Na4IrO5 (I4), (110) surface; DFT (r2SCAN); surface energy: 0.6 J/m2
Sn3Te4(221) (No. 221); r²SCAN+rVV10; surface energy: 0.2 J/m2
Y3Pt(021) (No. 62); DFT (r2SCAN); surface energy: 1.1 J/m2
Mg5Ru(10-1) (No. 12); DFT (r2SCAN); surface energy: 0.8 J/m2
Ta5Sb4(110) (No. 87); DFT (r2SCAN); surface energy: 0.8 J/m2
Nb4ZnSi(310) (No. 124); DFT (r2SCAN); surface energy: 2.5 J/m2
Sr5Ge2N6(11-2) (No. 15); DFT (r2SCAN); surface energy: 0.8 J/m2
MgNiAs2O7(12-2) (No. 14); r²SCAN+U; surface energy: 0.9 J/m2